{"formula": "K2B11C", "sg": "P4mm", "xc": "r2SCAN meta-GGA", "magnetic moment [μB per atom]": 0.00}
{"formula": "SrCo2B2", "sg": "I4/mmm", "xc": "r2SCAN meta-GGA", "magnetic moment [μB per atom]": 0.00}
{"formula": "MnCo2H3", "sg": "I4_1/amd", "xc": "r2SCAN meta-GGA", "magnetic moment [μB per atom]": 1.01}
{"formula": "BHF2", "sg": "P4_12_12", "xc": "r2SCAN+D4", "magnetic moment [μB per atom]": 0.00}
{"formula": "ordered Ba0.5Sr0.5At2", "sg": "Pm", "xc": "r2SCAN meta-GGA", "magnetic moment [μB per atom]": 0.00}
{"formula": "MgRhF6", "sg": "R-3", "xc": "r2SCAN meta-GGA", "magnetic moment [μB per atom]": 0.12}
{"formula": "FeTi2VO7", "sg": "Cc", "xc": "r2SCAN+U", "magnetic moment [μB per atom]": 0.00}
{"formula": "Cs9Ni8O17", "sg": "Imm2", "xc": "r2SCAN+U", "magnetic moment [μB per atom]": 0.00}
{"formula": "Ta3W2Si3B", "sg": "P6_3/mcm", "xc": "r2SCAN meta-GGA", "magnetic moment [μB per atom]": 0.00}
{"formula": "YbNiSi", "sg": "Pnma", "xc": "r2SCAN meta-GGA", "magnetic moment [μB per atom]": 0.00}
{"formula": "CsNbMo2S6", "sg": "P-62m", "xc": "r2SCAN+rVV10", "magnetic moment [μB per atom]": 0.00}
{"formula": "BPO4", "sg": "Pc", "xc": "HSE06 hybrid DFT", "magnetic moment [μB per atom]": 0.00}
{"formula": "ordered K1.5Na0.5S", "sg": "Ibam", "xc": "r2SCAN meta-GGA", "magnetic moment [μB per atom]": 0.00}
{"formula": "RaTe2", "sg": "I4/mcm", "xc": "r2SCAN+rVV10", "magnetic moment [μB per atom]": 0.00}
{"formula": "KTiSe2", "sg": "R-3m", "xc": "r2SCAN meta-GGA", "remark": "the magnetic order is undecided", "magnetic moment [μB per atom]": 0.00}
{"formula": "Tl3PaS4", "sg": "I-43m", "xc": "r2SCAN+rVV10", "magnetic moment [μB per atom]": 0.00}
{"formula": "CdTeO3", "sg": "Pnma", "xc": "DFT (PBE)", "magnetic moment [μB per atom]": 0.00}
{"formula": "Ti2MnSi6", "sg": "C222", "xc": "r2SCAN meta-GGA", "magnetic moment [μB per atom]": 0.20}
{"formula": "normal spinel Mg2TiO4", "sg": "Fd-3m", "xc": "r2SCAN meta-GGA", "magnetic moment [μB per atom]": 0.00}
{"formula": "KCuP2S6", "sg": "P1", "xc": "r2SCAN+rVV10", "magnetic moment [μB per atom]": 0.00}
{"formula": "RbCuMoS4", "sg": "I-4", "xc": "r2SCAN+rVV10", "magnetic moment [μB per atom]": 0.00}
{"formula": "rock-salt TbSb", "xc": "DFT (PBE)", "remark": "4f moments left out", "magnetic moment [μB per atom]": 0.00}
{"formula": "AlP3O9", "sg": "R-3", "xc": "r2SCAN+rVV10", "magnetic moment [μB per atom]": 0.00}
{"formula": "Ti3W2O11Cl2", "sg": "P2_1", "xc": "r2SCAN meta-GGA", "magnetic moment [μB per atom]": 0.00}
{"formula": "Mn2TiVO6", "sg": "P1", "xc": "r2SCAN+U", "magnetic moment [μB per atom]": 0.00}
{"formula": "CeEuPt2", "sg": "Fm-3m", "xc": "DFT (PBE)", "magnetic moment [μB per atom]": 1.92}
{"formula": "EuBi2O4", "sg": "R-3m", "xc": "r2SCAN+rVV10", "remark": "the magnetic order is undecided", "magnetic moment [μB per atom]": 0.00}
{"formula": "Pb2MnF6", "sg": "Fmm2", "xc": "r2SCAN+U", "magnetic moment [μB per atom]": 0.00}
{"formula": "HgAu2SiTe4", "sg": "I222", "xc": "r2SCAN+rVV10", "magnetic moment [μB per atom]": 0.00}
{"formula": "CuVO3", "sg": "P2_1/m", "xc": "r2SCAN meta-GGA", "magnetic moment [μB per atom]": 0.00}
{"formula": "CrPaF7", "sg": "Imma", "xc": "r2SCAN+U", "remark": "the magnetic order is undecided", "magnetic moment [μB per atom]": 0.00}
{"formula": "CaYTi2O6", "sg": "Imm2", "xc": "r2SCAN meta-GGA", "magnetic moment [μB per atom]": 0.10}